Crystal	Space group	Case	Theory	Calculated bandgap energy [eV]	measured
SrHOCl	C2/m, No. 12	-	HSE06	6.39	-
rhombohedral Ba2BiSbO6	-	(0001) biaxial strain, ε = +0.5%	HSE06	2.91	-
W3ZrS6Te2	Imm2, No. 44	-	r2SCAN	0.00	-
Si13C	Imm2, No. 44	at a pressure of 5 GPa	r2SCAN	0.00	-
Tl3AgH4	Imm2, No. 44	in the Cs3AgH4 lattice	N12-SX	1.46	-
IrNi	I41/amd, No. 141	-	r2SCAN-L	0.00	-
RhTeBr	C2/m, No. 12	-	HSE06+D3(BJ)	1.46	-
Hf2TaGe2	P4/mbm, No. 127	-	r2SCAN	0.00	-
MoRuCu	I4mm	-	HSE06	0.00	-
HfOS	P213, No. 198	-	HSE06@PBE	4.10	-
monoclinic NaHO	-	-	HSE06	4.62	-
CClN	I4mm, No. 107	at a pressure of 4 GPa	HSE06+D3	6.02	-
C14H10N4O4	P-1, No. 2	at a pressure of 0.5 GPa	rVV10	2.47	-
CrAg3	I4/mmm	-	PBEsol	0.00	-
MnOsSe2	P-4m2	-	LDA	0.00	-
CdHg4SeTe4	Imm2	-3% biaxial strain in the (001) plane, other dimensions held	r2SCANh	0.26	-
CCl2F2	Fdd2, No. 43	at a pressure of 3 GPa	B1WC	7.33	-
Ag2ZnSiS4	I-4, No. 82	(001) biaxial strain, ε = -3%	HSE06	2.88	unstrained Ag2ZnSiS4 (monoclinic, Pc): band gap 3.28 eV (direct)
ordered In0.375Ga0.625P0.625As0.375	Pmm2, No. 25	-	PBEsol	0.52	-
TiAuAg	I4mm, No. 107	in the ScAuAg lattice	PBEsol+DMFT	0.00	-
Mo2NbSnS8	Amm2	-2.4% uniaxial strain along [001]	HSE12	0.00	-
B4 MgS	-	B4-type starting model	HSE06	4.54	-
LaCo	P63/mmc, No. 194	(0001) biaxial strain, ε = -1%	LDA	0.00	-
AgHgSI	Pmma, No. 51	(001) biaxial strain, ε = +0.8%	evGW0@r2SCAN	2.53	-